Compound; Space group; Functional; Remark; Formation energy from the elements [eV per atom]; measured
Cu2PbO3; Cmmm, no. 65; PBEsol; -; -0.68; -
ZnSnHgSe3; P3m1, no. 156; PBEsol; -; -0.33; -
Ga4NiMn; P4/mmm, no. 123; SCAN; doubtful: it includes the strain energy of another functional's geometry; -0.22; -
RhNiAgCl6; P-31m, no. 162; vdW-DF-cx; doubtful: it includes the strain energy of another functional's geometry; -0.86; -
CdGeCl4; C2/m, no. 12; LDA; doubtful: it includes the strain energy of another functional's geometry; -1.08; -
SnZnAg2Ba; Imm2, no. 44; PBEsol; -; -0.30; -
Bi2SrS4; R3m, no. 160; SG4; doubtful: it includes the strain energy of another functional's geometry; -0.63; -
Au6NiCoMn; Cm, no. 8; PBEsol; -; 0.08; -
MoZnO4; I4_1/a, no. 88; vdW-DF2; doubtful: it includes the strain energy of another functional's geometry; -2.12; MoZnO4 (P-1): formation enthalpy = -1139.7 kJ/mol, or -1.9687 eV/atom
SnNiCo2; P4/mmm, no. 123; LDA; -; 0.06; -
ordered Mg0.5Zn0.5S; P3m1, no. 156; LDA; -; -1.19; -
TiHfIn; P4/nmm; PBEsol; -; 0.01; -
Sc5GeTe4; I4/m, no. 87; PBEsol; -; -1.15; -
Ni2RuMgC; P4/mmm, no. 123; PBEsol; -; -0.14; -
Ga3Co2Ni; P4/mmm, no. 123; PBEsol; -; -0.36; -
Ag3Ir4W; I4/mmm, no. 139; PET-OMat-S (machine-learned potential); -; 0.30; -
Al2Ga2B3N7; R3m, no. 160; PBEsol; -; -0.84; -
KTlC2O6; R-3; mBEEF; doubtful: it includes the strain energy of another functional's geometry; -1.54; -
HfZr2TiN4; C2; mBEEF; doubtful: it includes the strain energy of another functional's geometry; -1.81; -
CoPt2AuGe2; P-6m2, no. 187; RPA@r²SCAN; doubtful: it includes the strain energy of another functional's geometry; 0.08; -
Cu7PtIn; Imm2; TM; doubtful: it includes the strain energy of another functional's geometry; -0.07; -
2H-LiTaS2; P63/mmc; WC; -; -1.38; -
FeRbSe2; C2/c, no. 15; PBEsol; -; -0.71; -
Sc5Fe4Pd; P4/mmm; r2SCAN; -; -0.15; -
Rh3CrCa2; R-3m, no. 166; SevenNet-0 (machine-learned potential); -; -0.30; -
Pd5ScSb; P4/mmm, no. 123; LAK; doubtful: it includes the strain energy of another functional's geometry; -0.61; -
Sn2PtLaSi; I4mm, no. 107; HSE06; -; -0.78; -
ZnRuY2C; P4/mmm, no. 123; AM05; doubtful: it includes the strain energy of another functional's geometry; -0.38; -
V2Ba3O3S4; P6_3, no. 173; r2SCAN; -; -2.43; -
Sc4FeIr; P4/mmm; PET-OMat-S (machine-learned potential); -; -0.40; -
In2Cu2Pd; R-3m, no. 166; LDA; -; -0.14; -
Nb2Mg4Se9; P6_3/m, no. 176; r2SCAN; -; -1.07; -